Calculated properties

Crystal & Symmetry & System & Method & Result & measured \\
\hline
Bi2PdPt2 & R-3m & +1% isotropic strain within the (0001) plane & r2SCAN+SOC & mean atomic volume 21.6 Å³/atom & - \\
LiHfPtTl & F-43m & - & PET-OMAD-S (machine-learned potential) & min. optical phonon freq. at Γ (imag. as negative) 121.4 cm-1; directionally averaged lattice thermal conductivity κ_L at room temperature 3.742 W m⁻¹ K⁻¹; directionally averaged lattice thermal conductivity at room temperature without isotope scattering 3.764 W m⁻¹ K⁻¹ & - \\
spinel nickel germanate & - & P = 8 GPa & DFT (PBEsol) & highest spin moment of any atom 1.556 Bohr magnetons & Ni2GeO4 (spinel, Fd-3m) at ambient pressure: ordered moment = 2.2 μB (for Ni, neutron diffraction) \\
AsNiV & P-62m & - & MACE-MPA-0 (machine-learned potential) & mean atomic volume 13.1 Å³/atom & - \\
ilmenite-type ZnGeO3 & R-3 & - & HSE03 & mean atomic volume 9.9 Å³/atom & - \\
CaLiAs & I4/mmm & - & hybrid DFT (HSE06) & mean atomic volume 21.9 Å³/atom & - \\
B4P3Sb & Amm2 & +1.5% strain along [100], no Poisson relaxation & PBE0 & calculated E_g (direct) 2.041 eV & - \\
RbAu3Te2 & P-3m1 & - & hybrid DFT (HSE06) & min. optical phonon freq. at Γ (imag. as negative) 17.49 cm-1 & - \\